| Compound | Space group | System | Theory | Calculated VBM–CBM gap [eV] |
|---|---|---|---|---|
| InAl4As3Sb2 | Cm, #8 | (010) facet, 4.2 Å film | HSE06 | 2.27 |
| ScBi3Se4TeS | Cm, #8 | - | B3LYP | 1.71 |